With DFT-PBEsol, we obtain for SeMoO6 (P4/mmm, tetragonal) (at 2.5 GPa) an electronic density of states near the Fermi level (within about 0.2 eV) of 0.439 states/eV per atom. With DFT-r2SCAN, we obtain for NiMoP2 (P6_3/mmc, hexagonal) an electronic density of states near the Fermi level (within about 0.2 eV) of 0.277 states/eV per atom. With DFT-PBE, we obtain for a 2D sheet of TaS2 (+4% biaxial strain in its plane) an electronic density of states near the Fermi level (within about 0.2 eV) of 0.642 states/eV per atom and a mean in-plane stress (σxx + σyy)/2 (negative in compression) of 3.848 N/m. Calculations on ScNbSb2Cl2 (P-6m2) (on the lattice of ScNbAs2Cl2) with WC yield an electronic density of states near the Fermi level (within about 0.2 eV) of 0.658 states/eV per atom.